Computed values

r2SCAN+rVV10 run on amorphous SiC:H dielectric whose H atomic fraction is 42% (represented by Si40C44H60), one He atom, at one cell's bottleneck, in a ring of 13 Si and 13 C atoms, centred 1.23 Å from the nearest atom of the undisturbed glass, closest contact He to H 1.78 Å (remark: the glass is a bond-switching model) finished: site-to-site jump distance across the barrier = 3.6 Å, max net atomic shift over the hop (glass atoms only) = 0.2 Å, Em of that single hop from its higher-energy site (coarser settings) = 0.15 eV, ETS − E(deeper site) for that single hop at coarser settings = 0.62 eV
r2SCAN+rVV10 run on La2Si2O7 (amorphous), one triplet O2 molecule, one amorphous cell, at the diffusion path's bottleneck, nearest atom 1.75 Å from its center in the gas-free matrix, minimum penetrant–matrix distance O–O 2.45 Å (remark: a learned potential made the glass; bonds of the glass change; the search can miss sites where the gas takes an electron or reacts; the barrier is only a lower bound for its path; a lower path may be missing) finished: site-to-site jump distance across the barrier = 0.9 Å, max net atomic shift over the hop (glass atoms only) = 0.3 Å, Em of that single hop from its higher-energy site (coarser settings) = 0.01 eV, ETS − E(deeper site) for that single hop at coarser settings = 0.11 eV
r2SCAN+rVV10 run on amorphous Hf2Si2O5N2, one Ar atom, at one cell's bottleneck, in a ring of 2 Hf, 4 Si, 2 N and 4 O atoms, centred 1.83 Å from the nearest atom of the undisturbed glass, closest contact Ar to O 2.43 Å (remark: a learned potential made the glass) finished: site-to-site jump distance across the barrier = 5.9 Å, max net atomic shift over the hop (glass atoms only) = 0.6 Å, Em of that single hop from its higher-energy site (coarser settings) = 1.60 eV, ETS − E(deeper site) for that single hop at coarser settings = 2.90 eV
r2SCAN+rVV10 run on GeSe2 (amorphous), one HF molecule, closest guest–host pair H···Se at 2.14 Å, in one cell's bottleneck centred 2.61 Å from the nearest atom of the glass without the guest (remark: a learned potential made the glass) finished: site-to-site jump distance across the barrier = 3.6 Å, max net atomic shift over the hop (glass atoms only) = 0.8 Å, Em of that single hop from its higher-energy site (coarser settings) = 0.13 eV, ETS − E(deeper site) for that single hop at coarser settings = 0.37 eV